Simulation summary

CdHgCl4 in C2/m, sheet, 1 layer by PBE+D3 → electron affinity χ 4.84 eV
Ga2TeSe in Cm, sheet, 1 layer by PET-OMat-S+D3(BJ) (machine-learned potential) → cleaving energy 0.30 J/m2